Simulation summary

rhombohedral Ga₆Y₂La (R3̄m, No. 166) was studied in DFT (r2SCAN), where its B_0 equals 79 GPa.

orthorhombic W₃GeSi₅ (Fmm2, No. 42) was studied in DFT (r2SCAN), where its E_form equals -0.2 eV atom⁻¹.

Hf2AgZn2 (P4/mbm) was studied in DFT (PBEsol), where its cell volume per atom equals 17 Å^3/atom.

hexagonal AlAg₃ (P6̄m2, No. 187) was studied in BLYP (remark: doubtful: it includes the strain energy of another functional's geometry), where its E_form equals 0.0 eV atom⁻¹.

Within HISS, the (001) surface of BaPt4In6 (I-42m) (10.0 Å film) is found to have a work function Φ of 4.2 eV.

Within DFT (LDA), Ag7Cu3 (P4mm) is found to have a near-Fermi-level density of states (DOS, window half-width ≈ 0.2 eV) of 0.278 states/eV per atom.

Within DFT (r2SCAN), the (112̄0) surface of rhombohedral BiLuO₂ (R3̄m, No. 166) (film thickness 6.8 Å) is found to have a γ_surf of 1.0 J m-2.

The (110) surface of tetragonal In₂AsBi (I4̄2d, No. 122) (film thickness 4.6 Å) was studied in SevenNet-l3i5 (machine-learned potential), where its γ_surf equals 0.3 J m-2.

Within hybrid DFT (HSE06), a Hg atom occupying an In lattice site (Hg_In) in cubic SnInAu (F4̄3m, No. 216) (1 out of 8) (remark: doubtful) is found to have a near-Fermi-level density of states (DOS, window half-width ≈ 0.4 eV) of 0.281 states/eV per atom.

The (112̄0) surface of rhombohedral Ge₄C (R3̄m, No. 166) (film thickness 3.7 Å) was studied in hybrid DFT (HSE06), where its near-Fermi-level density of states (DOS, window half-width ≈ 0.2 eV) equals 0.459 states/eV per atom.

Within HSEsol, Zr4CN3 (P4/mmm) is found to have a calculated bandgap energy of 0.0 eV.

Within PET-OMAD-S (machine-learned potential), a Cd atom occupying a Mg lattice site (Cd_Mg) in tetragonal Ga₃Y₄Mg (P4/mmm, No. 123) (1 out of 4) is found to have an energy of substitution of -0.5 eV.

A neutral Al vacancy (next to 9 Al and 2 Mn) in MnFeAl12 (Amm2) (28-atom cell) was studied in DFT (PBEsol), where its near-Fermi-level density of states (DOS, window half-width ≈ 0.4 eV) equals 0.406 states/eV per atom, its electron spin polarization in an energy window around E_F equals -5.69 %, its total magnetic moment per cell equals 0.559 μ_B and its max. atomic spin moment m_s equals 0.371 μ_B.

Within hybrid DFT (HSE06), Sc6IrO12 (R-3) is found to have an a of 9.225 Å, a unit-cell edge length c of 8.709 Å, a ρ_calc of 5.075 g/cm³, an avg. NN distance r_NN of 1.988 Å and an average nearest-neighbor distance around Sc (CN = 6) of 2.125 Å.

Within DFT (PBEsol), a W substitutional (W_Au) in cubic gold (Au) (Fm3̄m, No. 225) (1 out of 27) is found to have a near-Fermi-level density of states (DOS, window half-width ≈ 0.4 eV) of 0.507 states/eV per atom.

Pb substituting for In in Au4Zn3In (Pmma) (1 in 4) was studied in DFT (r2SCAN), where its near-Fermi-level density of states (DOS, window half-width ≈ 0.4 eV) equals 0.250 states/eV per atom.

A Pb atom occupying an In lattice site (Pb_In) (site 1 of 5) in orthorhombic AlIn₇Ba₂ (C222, No. 21) (1 out of 21) was studied in DFT (PBEsol), where its near-Fermi-level density of states (DOS, window half-width ≈ 0.4 eV) equals 0.323 states/eV per atom.

A Cd atom occupying a Na lattice site (Cd_Na) (6-fold site) in hexagonal Sn₃AuNa₂ (P6₃/mmc, No. 194) (1 out of 8) was studied in DFT (r2SCAN), where its calculated energy gap between occupied and unoccupied states equals 0.000 eV.

Within DFT (r2SCAN), rhombohedral Y₃MgBa₃Se₈ (R3̄m, No. 166) is found to have an a of 8.384 Å and a unit-cell edge length c of 22.39 Å.

Within DFT (r2SCAN), the (100) surface of orthorhombic lithium superoxide (LiO₂) (Pbca, No. 61) (film thickness 7.7 Å) is found to have a γ_surf of 0.6 J m-2.

Within hybrid DFT (HSE06), the (010) surface of YZrSe3 (P21/m) (3.8 Å film) is found to have a calculated bandgap energy of 0.7 eV.

The (11-20) surface of NiPtBi2 (P-3m1) (6.4 Å film) was studied in hybrid DFT (HSE06) (remark: doubtful), where its near-Fermi-level density of states (DOS, window half-width ≈ 0.2 eV) equals 0.456 states/eV per atom.

Within DFT (LDA), monoclinic strontium tellurate (SrTeO₄) (P2/c, No. 13) is found to have a CBM effective mass of 0.49 m₀.

A neutral vacancy on the Ge sublattice (V_Ge) (site 3 of 3) in triclinic FeGe₃ (P1̄, No. 2) (32-atom supercell, Fe-rich conditions) was studied in MACE-MPA-0 (machine-learned potential), where its ΔE_f equals 0.9 eV.

Within hybrid DFT (HSE06), Ge2Si2C (Cm) (remark: doubtful: it includes the strain energy of another functional's geometry) is found to have an E_form of 0.3 eV atom⁻¹.

A Bi atom occupying a Se lattice site (Bi_Se) (site 8 of 10) in monoclinic MoNb₂Ta₂Se₁₀ (Cm, No. 8) (1 out of 30) was studied in PET-OMat-S (machine-learned potential) (remark: doubtful: it includes the strain energy of another functional's geometry), where its energy of substitution equals 1.8 eV.

Within DFT (r2SCAN), Li substituting for Cu (6-fold site) in Ni3Cu3S8 (R-3m) (1 in 6) is found to have an energy of substitution of -0.9 eV.

An I atom occupying a Se lattice site (I_Se) (site 2 of 5) in trigonal Sn₄S₃Se₅ (P3m1, No. 156) (1 out of 15) was studied in PBEsol+D3 (remark: doubtful: it includes the strain energy of another functional's geometry), where its energy of substitution equals -0.2 eV.

monoclinic ZrYBa₂O₆ (C2/m, No. 12) was studied in OFR2, where its near-Fermi-level density of states (DOS, window half-width ≈ 0.4 eV) equals 0.929 states/eV per atom.

Within HSE03, a Sb atom occupying a Ge lattice site (Sb_Ge) (5-fold site) in triclinic Cu₃Na₂Ge₄O₁₂ (P1̄, No. 2) (1 out of 8) (remark: not the ground state; doubtful) is found to have a total magnetic moment per cell of 3 μ_B and a max. atomic spin moment m_s of 0.743 μ_B.

Within MACE-MPA-0 (machine-learned potential), tetragonal Mn₈Ni₇Hf (I4/mmm, No. 139) (near configuration) is found to have a defect pairing energy (negative when pairing is favourable) of -0.080 eV.

Within DFT (PBEsol), orthorhombic CoZrSi₃ (Cmmm, No. 65) is found to have a near-Fermi-level density of states (DOS, window half-width ≈ 0.4 eV) of 0.324 states/eV per atom.